DFT results

AuPdTi [I4mm]
functional: r²SCAN
density of states within about 0.2 eV of the Fermi energy: 0.467 states/eV per atom
Fermi-surface average of vF: 4.010 10⁵ m/s